Calculated properties

Compound & Symmetry & Case & Method & Remark & Result \\
\hline
(C$_{2}$H$_{6}$)(CH$_{4}$)(HCl)$_{2}$(PBrF$_{2}$) & P1 & (11$\bar{1}$) surface plane & r2SCAN+rVV10 & - & surface formation energy 0.08 J/m² \\
Co$_{3}$Ca$_{2}$SrN$_{3}$ & Pmmm & - & DFT-HSE06 & - & calculated electronic band gap 0.70 eV \\
Mn$_{2}$MgCaO$_{4}$ & Cmmm & - & DFT-HSE06 & - & calculated electronic band gap 3.74 eV \\
NbMo2Al & Fm-3m & - & DFT-r2SCAN & - & hyperbolic bandwidth 0.00 eV; C* 3; L* 77; a* 2; yellowness (b*) -1; smallest principal plasma frequency ħω_p 5.40 eV \\
CsAlSn4Ge & Fdd2 & - & DFT-HSE06 & - & calculated electronic band gap 0.00 eV \\
La$_{6}$O$_{16}$ & C2/m & - & r2SCAN+rVV10, with HSE06's ε∞ & - & low-frequency dielectric constant 18.6 \\
fluorite CaF$_{2}$ & - & - & DFT-r2SCAN & - & net magnetic moment μ 0.00 μB/atom \\
TaW5O18(NO2) & Cmm2 & - & r2SCAN+U & - & net magnetic moment μ 0.00 μB/atom \\
GaGe$_{2}$Si$_{4}$As & Pmm2 & - & DFT-HSE06 & - & calculated electronic band gap 0.76 eV \\
AgPb$_{2}$Cu$_{2}$As$_{3}$O$_{12}$ & I4$_{1}$/a & - & DFT-r2SCAN & the magnetic order is undecided & net magnetic moment μ 0.10 μB/atom \\
Sc$_{3}$LuLi$_{4}$C$_{2}$O$_{4}$ & R$\bar{3}$m & - & r2SCAN, of the electrons alone, at long wavelengths & - & double refraction 1.017; refractive index 2.854 \\
CdCu$_{2}$SiS$_{4}$ & Pc & (010) surface plane & DFT-r2SCAN & - & VBM depth below vacuum 5.07 eV \\